Calculations on GeSi2 in No. 10 with DFT (r2SCAN) yield a cell length a of 6.748 Å, a b of 3.901 Å, a lattice parameter c of 9.542 Å and a lattice angle β of the conventional cell of 90.01 °.
With DFT-PBEsol, we obtain for a (100)-oriented surface of NiRuCaSi2 in No. 119 (7.9 Å film) a theoretical electronic band gap of 0.0 eV.
With DFT (r2SCAN), we obtain for lithium incorporated on the silver sublattice (Li_{Ag}) in delafossite GaAgO2 in No. 166 (1 in 7) a cell length a of 2.985 Å, a lattice parameter c of 18.40 Å, a mean dopant–neighbour distance over the 2 closest atoms of 1.961 Å and a lattice volume change on a per-atom basis of -1.169 %.
Calculations on a (010)-oriented surface of PdCrAs in No. 62 (3.8 Å film) with r2SCAN+rVV10 yield a magnetization M of 1.2 μ_B/atom.
Calculations on CdHf5Si4 in No. 74 (far pair) with LAK yield a N(E) within ~0.4 eV of EF of 0.484 states/eV per atom.
With hybrid DFT (HSE06), we obtain for the (100) surface of ScCo4Sb2 in P42/mnm (10.9 Å film) a magnetization M of 1.1 μ_B/atom.
With hybrid DFT (HSE06), we obtain for cobalt incorporated on the iridium sublattice (Co_{Ir}) in A15 IrCr3 (25% Co) a N(E) within ~0.4 eV of EF of 0.813 states/eV per atom.
With HISS, we obtain for hexagonal SnTi3 a N(E) within ~0.4 eV of EF of 0.731 states/eV per atom.
Calculations on lead incorporated on the tantalum sublattice (Pb_{Ta}) in Co2Ru4NbTa in No. 25 (1 in 4) with hybrid DFT (HSE06) yield a N(E) within ~0.4 eV of EF of 0.720 states/eV per atom.
Calculations on a (100)-oriented surface of orthorhombic FeLuO3 (11.0 Å film) with hybrid DFT (HSE06) yield a theoretical electronic band gap of 2.4 eV. In the lab, bulk FeLuO3 (orthorhombic perovskite, Pnma) shows an optical gap of 2.06 eV (powder, direct-transition Tauc fit, UV-vis absorbance).
Calculations on nitrogen incorporated on the sulfur sublattice (N_{S}) (next to 2 Mo and 1 Ta) in a sheet of MoTaS2Se2 (1 in 12) with hybrid DFT (HSE06) yield a N(E) within ~0.4 eV of EF of 0.230 states/eV per atom.
With DFT (r2SCAN), we obtain for a (101)-oriented surface of Co2Sr3O4Cl2 in No. 139 (7.6 Å film) a γ_surf of 0.8 J/m².